Simulation summary

Crystal & Symmetry & Method & Result \\
\hline
orthorhombic Al5FeRu6 & Immm, orthorhombic & r²SCAN & volume dependence of the magnetic moment, ∂ln m/∂ln V 1.02; K 224 GPa \\
trigonal Ac3Mg2O9Ta & P-3m1, trigonal & r²SCAN & E_f -3.43 eV per atom \\
tetragonal ClF6ReTl3 & P4/mbm, tetragonal & r²SCAN & unsigned on-site spin magnetic moment (Re, w/ SOC) 1.45 Bohr magnetons; net μ_spin (SOC) 2.94 μB per formula unit \\
monoclinic AsGe2Sc6Te3 & C2/m, monoclinic & r²SCAN & imaginary part of the interband dielectric function at 0.5 eV 0.81; imaginary part of the interband dielectric function at 0.75 eV 2.4; imaginary part of the interband dielectric function at 1 eV 6.6; imaginary part of the interband dielectric function at 1.25 eV 12; imaginary part of the interband dielectric function at 1.5 eV 15; imaginary part of the interband dielectric function at 2 eV 13 \\